First-principles data

[SevenNet-0 (machine-learned potential)] WVS4, sheet, +2.4% biaxial strain in its plane: softest optical mode frequency at q = 0 (negative if unstable) = 102.4 cm-1